Computed values

[r2SCAN-D4//ωB97X-D3(BJ)] gas-phase dissociative ionization e⁻ + NsBu2 → CH3CH2CH(CH3)N⁺ (rearranged) + CH3CHCH2CH3 + 2 e⁻, parent molecule: di-sec-butylaminyl radical (remark: not checked against measurements): thermochemical reaction threshold ΔE(0 K) = 9.01 eV
[PBEsol] wurtzite GaN co-doped with Ca (16.7% of cation sites) and Si (16.7% of cation sites), (0001) film at -2% biaxial strain, one quasi-random Ga32Ca8Si8N48 cell (remark: not checked against measurements): longitudinal sound velocity v33^D = 7.64 km s⁻¹
[PBEsol at r2SCAN's lattice] cubic Y2O3 [#206], point defect H_i, charge +1, C1 symmetry: hydrogen–oxygen bond distance in the defect center = 1.012 Å, H···A distance (A = nearest acceptor faced by the defect H, here O) = 1.821 Å
[r2SCAN on r2SCAN+rVV10 geometries] adsorbate-free Si(100) with buckled Si-Si dimers in a p(2×2) arrangement, Si atom (in Cl2HSi; bonded to H and 2 Cl, and to Si of the surface) of reacted SiHCl3 (split into Cl2HSi (on Si) and Cl (on Si)), coverage 0.85 per nm² (remark: other products may be lower): ground-state Bader charge of Si = 1.84 e, Bader charge on Si in the core-hole state, including the charge of the hole = 1.19 e, ΔN_Bader of the adsorbate (core-hole state minus ground state, overestimates charge transfer) = 0.62
[LAK on r2SCAN geometries] a-InZnO (In:Zn = 1:3), O atom (bonded to 1 In and 2 Zn; to 3 In and 1 Zn without the defect; 1.33 Å from the defect) at interstitial H (charge -1; as a hydroxyl; nearest metals Zn at 2.2 Å, In at 2.4 Å, Zn at 2.5 Å, In at 2.6 Å and Zn at 2.6 Å) (remark: such values missed their lab check; a learned potential made the glass; it may ionize in a larger cell; metals trap two of the electrons, and in HSE06 such forms are almost never as stable as charge +1; includes a lasting rearrangement of the glass; the sign means little, as η is near 1): C_Q (e²qQ/h) of ¹⁷O = -2.23 MHz
[r2SCAN] amorphous In-Ga-Zn oxide (In:Ga:Zn = 5:1:3), In atom (bonded to 4 O; to 5 O without the defect; 2.19 Å from the defect) at an O vacancy (charge 0; the missing O was bonded to 4 In; nearest metals In at 1.8 Å, In at 2.2 Å, In at 2.3 Å, In at 2.5 Å and In at 3.7 Å) (remark: such values missed their lab check, which had only other elements; a learned potential made the glass): C_Q(¹¹⁵In) = 269 MHz, quadrupole asymmetry parameter η = 0.58
[r2SCAN+rVV10] bare Mo(110) slab, reaction HfCp(NMe2)3 → Hf(NMe2)3* + C5H5* (HfCp(NMe2)3 = (cyclopentadienyl)tris(dimethylamido)hafnium), 1.12 nm² cell (remark: crowded by its periodic images; the saddle covers only part of the step): Hf-C interatomic distance at the TS geometry (min. of 5 bonds broken in the reaction) = 2.23 Å, longest of the 5 scissile Hf–C bond lengths in the TS geometry = 4.41 Å, lower limit of the transition-state imaginary frequency = 36 1/cm
[HSE06 on r2SCAN geometries] amorphous In-Ga-Zn oxide (In:Ga:Zn = 1:3:2), O atom (bonded to 2 Ga and 2 Zn at 1.85 to 2.42 Å), defect-free, quenched sample 3 (remark: such values missed their lab check; a learned potential made the glass): C_Q (e²qQ/h) of ¹⁷O = 4.72 MHz